[MACE-MPA-0+D3(BJ) (machine-learned potential)] CdCu2SiTe2S2 in Fmm2: polycrystalline shear wave velocity = 1.830 km s⁻¹, Debye temperature derived from elastic moduli = 216.0 K
[PBEsol] Au8Cr in I4/mmm: polycrystalline shear wave velocity = 1.215 km s⁻¹, Debye temperature derived from elastic moduli = 160.6 K
[PBEsol] ordered KMg0.5Zn0.5F3 in Fm-3m: polycrystalline shear wave velocity = 3.363 km s⁻¹, Debye temperature derived from elastic moduli = 474.6 K
[PBEsol] MnCu4Se4 in I-42m: polycrystalline shear wave velocity = 2.094 km s⁻¹, Debye temperature derived from elastic moduli = 264.1 K
[PBEsol] B3Al4P3As4 in R3m: polycrystalline shear wave velocity = 3.997 km s⁻¹, Debye temperature derived from elastic moduli = 505.9 K
[MACE-MPA-0 (machine-learned potential)] CuAg2O in C2/m: polycrystalline shear wave velocity = 1.763 km s⁻¹, Debye temperature derived from elastic moduli = 244.7 K
[PET-MAD-S 1.6 (machine-learned potential)] SnGe3S8 in P1: polycrystalline shear wave velocity = 1.766 km s⁻¹, Debye temperature derived from elastic moduli = 197.2 K
[PBEsol] ordered Mg0.25Cd0.5Zn0.25S in Pm: polycrystalline shear wave velocity = 2.237 km s⁻¹, Debye temperature derived from elastic moduli = 264.8 K
[PBEsol] Ti4HfSc in P-6: polycrystalline shear wave velocity = 2.842 km s⁻¹, Debye temperature derived from elastic moduli = 357.0 K
[MACE-MPA-0 (machine-learned potential)] InTlSr2BrCl5 in P1: polycrystalline shear wave velocity = 1.367 km s⁻¹, Debye temperature derived from elastic moduli = 138.3 K
[MACE-MPA-0 (machine-learned potential)] Pd2TlRbCs2S4 in Cm: polycrystalline shear wave velocity = 1.413 km s⁻¹, Debye temperature derived from elastic moduli = 152.2 K
[HSE06] ordered Mo0.25W0.75N2 in P-6m2: polycrystalline shear wave velocity = 4.749 km s⁻¹, Debye temperature derived from elastic moduli = 743.8 K
[PBEsol] ordered Sr0.25Ca0.75ClBr in Cm: polycrystalline shear wave velocity = 1.926 km s⁻¹, Debye temperature derived from elastic moduli = 209.5 K
[PBEsol] MnCdP in P4/nmm: polycrystalline shear wave velocity = 2.800 km s⁻¹, Debye temperature derived from elastic moduli = 380.7 K
[r2SCAN] ordered Mg0.25Zn0.75Cl2 in C2: polycrystalline shear wave velocity = 1.481 km s⁻¹, Debye temperature derived from elastic moduli = 163.8 K
[PET-OMat-S (machine-learned potential)] Co2LuLaSi2 in Imma (remark: doubtful: it relaxed to a cell whose proportions differ from the given one's by over 8%): polycrystalline shear wave velocity = 2.443 km s⁻¹, Debye temperature derived from elastic moduli = 306.8 K
[PBEsol] Sn4AsI2Br3 in C2/m: polycrystalline shear wave velocity = 1.445 km s⁻¹, Debye temperature derived from elastic moduli = 148.8 K
[PBEsol] Al5P3Se3 in Pmm2: polycrystalline shear wave velocity = 3.103 km s⁻¹, Debye temperature derived from elastic moduli = 365.6 K
[MACE-MPA-0 (machine-learned potential)] SnGaRh6 in Cmmm: polycrystalline shear wave velocity = 2.631 km s⁻¹, Debye temperature derived from elastic moduli = 359.1 K
[PET-MAD-S 1.6 (machine-learned potential)] Ca3Sn2GeTe6 in P1: polycrystalline shear wave velocity = 2.078 km s⁻¹, Debye temperature derived from elastic moduli = 215.6 K
[PBEsol] Fr2CuAgTiSe4 in C222: polycrystalline shear wave velocity = 1.658 km s⁻¹, Debye temperature derived from elastic moduli = 179.1 K
[PBEsol] SnLi2O3 in Cmc2_1: polycrystalline shear wave velocity = 2.575 km s⁻¹, Debye temperature derived from elastic moduli = 374.7 K
[PBEsol] ordered AlP0.5As0.5 in R-3m: polycrystalline shear wave velocity = 3.586 km s⁻¹, Debye temperature derived from elastic moduli = 422.0 K
[PBEsol] Ag2HPS4 in P1: polycrystalline shear wave velocity = 1.589 km s⁻¹, Debye temperature derived from elastic moduli = 200.0 K
[PET-OMAD-S (machine-learned potential)] ordered SrMg1.5Cd0.5InSn in C2: polycrystalline shear wave velocity = 2.084 km s⁻¹, Debye temperature derived from elastic moduli = 230.0 K
[PBEsol] Sc3AlGeO8 in Cm: polycrystalline shear wave velocity = 3.683 km s⁻¹, Debye temperature derived from elastic moduli = 548.2 K
[r2SCAN] Ta2CrMn3 in R-3m (remark: doubtful): polycrystalline shear wave velocity = 3.228 km s⁻¹, Debye temperature derived from elastic moduli = 441.9 K
[PET-MAD-S 1.6 (machine-learned potential)] ZrHf2SeS5 in Cm: polycrystalline shear wave velocity = 2.481 km s⁻¹, Debye temperature derived from elastic moduli = 286.9 K
[PBEsol] SnPbAgNaCl6 in R3: polycrystalline shear wave velocity = 1.099 km s⁻¹, Debye temperature derived from elastic moduli = 123.2 K
[PBEsol] ordered Ga0.2Al0.8P in I-4m2: polycrystalline shear wave velocity = 4.166 km s⁻¹, Debye temperature derived from elastic moduli = 505.1 K
[PBEsol] Zn4CdMgO6 in Pmm2: polycrystalline shear wave velocity = 2.481 km s⁻¹, Debye temperature derived from elastic moduli = 360.2 K
[PBEsol] ZnPInS4 in Imma: polycrystalline shear wave velocity = 2.724 km s⁻¹, Debye temperature derived from elastic moduli = 336.6 K